r²SCAN+D3(BJ)-ATM run on C10H6Se2 (P-1, triclinic) finished: heat of formation = 0.1 eV atom⁻¹
PBEsol+DMFT run on chromium(III) nitride (I4/mmm, tetragonal), -2% (110) biaxial strain finished: largest long-lived d-shell local moment in the paramagnetic state = 2.709 Bohr magnetons, maximum instantaneous local moment of a d shell = 2.948 Bohr magnetons
LAK run on LaTaSbO6 (P312, trigonal) finished: DOS within ~0.2 eV of E_F = 0.448 states/eV per atom
PBEsol run on RbHg2ScTe4 (I222) finished: calculated E_gap = 1.2 eV